Simulation summary

When the Fe-Sc pair (Fe$_{Ga}$–Sc$_{Ga}$) in alpha-GaN is calculated with HSE06 (remark: shallow levels aren't counted), the most positive stable net charge is 1 e and the lowest stable charge state q$_{min}$ is -1 e. We ran HSE06 on the C-F pair (C$_{O}$–F$_{i}$) in α-quartz SiO$_2$ (P3$_2$21) (remark: C_O–F_i(+3) can rearrange into a lower defect; C_O–F_i(+3) may not be converged; C_O–F_i can rearrange into a lower defect; the host may rearrange around C_O–F_i(+3); shallow levels aren't counted) and found that its most positive stable net charge is 3 e. When the Be-Ge pair (Be$_{C}$–Ge$_{C}$) in cubic diamond (C) is calculated with HSE06 (remark: shallow levels aren't counted), the most positive stable net charge is 0 e and the lowest stable charge state q$_{min}$ is -2 e. When interstitial Co in diamond cubic Si (Fd-3m) is calculated with HSE06 (remark: shallow levels aren't counted), the most positive stable net charge is 1 e and the lowest stable charge state q$_{min}$ is 0 e. We ran HSE06 on Sc on Hf's site next to Ta on Hf's site in HfZrO4 (Pc) (an ordered alloy) (remark: shallow levels aren't counted) and found that its most positive stable net charge is 1 e. When the Sc-W pair (Sc$_{Hf}$–W$_{Hf}$) in monoclinic HfO$_2$ is calculated with HSE06 (remark: shallow levels aren't counted), the most positive stable net charge is 2 e and the lowest stable charge state q$_{min}$ is -2 e. When Si on Al's site in θ-Al2O3 (C2/m) is calculated with HSE06 (remark: shallow levels aren't counted), the most positive stable net charge is 1 e and the lowest stable charge state q$_{min}$ is -1 e. We ran HSE06 on the Hf-Nb pair (Hf$_{Zr}$–Nb$_{Zr}$) in m-ZrO$_2$ (remark: shallow levels aren't counted) and found that its most positive stable net charge is 1 e and its lowest stable charge state q$_{min}$ is -1 e.